First-principles data

We ran DFT-PBEsol on MoTiSiGe₃ (C2, #5) (-1.5% equibiaxial strain in (010)) and found that its density of states within about 0.2 eV of the Fermi level is 0.437 states/eV per atom and its mean in-plane stress, positive in tension is -5.814 GPa.